DFT results

Fe2P-type barium chloride (10-11) surface; r2SCAN+rVV10; specific surface energy 0.46 J m⁻²